DFT results

Q: What does LAK on r2SCAN geometries give for nitrogen-doped 3C-SiC (F-43m) with [N_Si] = 7.6×10²⁰ cm⁻³ (1.56% of that sublattice) (periodic impurity array (q = 0), undoped r2SCAN latt. params., site sym. 3m, w/o SOC) (remark: not checked against measurements)?
A: The computed mean energy of the majority-spin N p level in the gap (above the valence band edge) is 1.12 eV, the computed bottom of the majority-spin N p level in the gap (above the valence band edge) is 0.94 eV, the computed top of the majority-spin N p level in the gap (above the valence band edge) is 1.20 eV, the occupancy of the majority-spin N p level in the band gap is 100 % and the share on N of the majority-spin N p level in the gap is 36 %.